silicon, substitutional Ge, in its lowest form at each charge
functional: DD-r²SCAN
principal value of the isotropic elastic dipole tensor, P, for q = 0 (positive = expansive): 1.3 eV

B2 NiAl (Pm-3m), vacancy of Ni
functional: r2SCAN
remark: not checked against measurements
principal value of the isotropic elastic dipole tensor, P (positive = expansive): -3.3 eV

magnesium oxide, Fe incorporated on the Mg sublattice, in its lowest form at each charge
functional: r2SCAN
remark: the supercell may bias an open shell's anisotropy; not checked against measurements
isotropic elastic dipole in charge state +1 with the Fermi level at the VBM (positive for lattice expansion): 0.7 eV

B2 RuAl (Pm-3m), Al on Ru's site
functional: RPBE
remark: not checked against measurements
principal value of the isotropic elastic dipole tensor, P (positive = expansive): 4.0 eV